Simulation summary

- VPd2Ag (P4/mmm): r2SCAN density of states within about 0.2 eV of the Fermi level 0.843 states/eV per atom, mean Fermi velocity 3.943 10⁵ m/s, Drude plasma energy (mean over directions) 5.527 eV, Drude plasma energy (in the basal plane) 5.903 eV, Drude plasma energy (along c) 4.685 eV, resistivity times mean free path, ρλ (mean over directions) 8.133 10⁻¹⁶ Ω m²
- As₂GeRb₂ (Ibam): SCAN+rVV10 hole mass (harmonic mean over directions) 0.962 m_e